Relaxed structures from a DFT study of a free-standing (101) film of 6 cation layers cut from rutile (P42/mnm) TiO2; 2×1 cell, with 2 × (O added as a peroxide) on each face per 50 Å² cell

They can include metastable forms, forms that only their symmetry keeps from distorting, and reference structures, such as a clean host or a free molecule. Many lattices were held, and may come from another functional. Learned potentials proposed many of the starting structures, and made any amorphous part.

A film (52 O and 24 Ti atoms), relaxed in r2SCAN+rVV10:
76
Lattice="9.1678 0 0 0 5.4515 0 0 0 29.2" pbc="T T F"
O 1.102 0.415 6.985
O 0.464 1.637 6.995
O 3.113 3.746 7.705
O 7.907 3.93 7.694
O 3.705 1.009 7.833
O 7.207 1.378 8.081
Ti 2.316 5.308 8.289
Ti 8.958 2.568 8.432
Ti 4.216 2.579 8.501
Ti 6.938 5.01 8.718
O 6.112 1.455 9.083
O 0.875 4.037 9.247
O 5.41 4.086 9.195
O 1.281 1.368 9.342
O 3.661 2.55 10.244
O 8.221 2.597 10.242
O 3.136 5.277 10.221
O 7.8 5.301 10.282
Ti 2.183 1.344 10.888
Ti 0.137 4.073 10.921
Ti 4.508 4.218 10.982
Ti 6.916 1.456 11.133
O 5.46 0.253 11.669
O 0.892 0.205 11.789
O 1.39 2.937 11.77
O 5.973 2.965 11.752
O 3.195 1.442 12.741
O 7.772 1.455 12.737
O 3.686 4.179 12.707
O 8.26 4.17 12.746
Ti 0.011 0.195 13.487
Ti 4.528 0.297 13.506
Ti 2.324 2.913 13.491
Ti 6.855 3.104 13.483
O 0.885 1.826 14.246
O 5.493 1.821 14.236
O 1.377 4.54 14.247
O 5.981 4.575 14.239
O 3.695 0.311 15.193
O 8.252 0.328 15.228
O 3.187 3.039 15.198
O 7.773 3.059 15.227
Ti 4.642 1.903 15.95
Ti 9.147 1.893 15.938
Ti 2.248 4.606 15.951
Ti 6.902 4.627 16.007
O 1.383 0.69 16.668
O 5.492 3.426 16.669
O 5.98 0.695 16.79
O 0.892 3.413 16.783
O 3.678 1.962 17.64
O 3.197 4.688 17.64
O 8.298 1.878 17.747
O 7.74 4.608 17.745
Ti 2.334 0.881 18.379
Ti 4.529 3.606 18.398
Ti 6.856 0.633 18.54
Ti 0.023 3.331 18.514
O 6.035 2.361 19.135
O 0.835 5.084 19.131
O 1.397 2.296 19.272
O 5.476 5.024 19.272
O 3.175 0.625 20.006
O 3.691 3.352 20.008
O 7.731 0.847 20.352
O 8.302 3.572 20.354
Ti 6.717 2.57 20.776
Ti 0.157 5.281 20.765
Ti 2.485 2.198 21.091
Ti 4.377 4.935 21.09
O 5.378 1.098 21.56
O 1.489 3.818 21.558
O 1.131 1.052 21.689
O 5.735 3.785 21.691
O 4.086 1.175 22.215
O 2.781 3.898 22.212
